DFT results

Calculations on tetragonal LaInSb (lanthanum indium antimonide) in #109 (under an applied pressure of 2 GPa) with LDA+SOC yield an electronic density of states near the Fermi level (within about 0.2 eV) of 0.428 states/eV per atom.